First-principles data

lithium nickel cobalt oxide Li3NiCoO5 (space group P-1) / r2SCAN+U / theoretical band gap 0.93 eV
calcium manganese oxide CaMnO2 (space group R-3m) / r2SCAN+U / theoretical band gap 3.08 eV